{"compound": "rhombohedral HfGeSi4N8", "space_group": "R3m", "method": "LDA", "hole eff. mass (directional harmonic avg.) [m_0]": 0.702, "Hill-averaged shear modulus GH [GPa]": 181.3, "modulus of elasticity (Hill average) [GPa]": 443.4, "C11 [GPa]": 538.7, "C12 [GPa]": 145.8, "C13 [GPa]": 125.8}
{"compound": "tetragonal Hf2Si (dihafnium silicide)", "space_group": "I4/mcm", "method": "LDA", "cell volume per atom [Å³ per atom]": 17.8}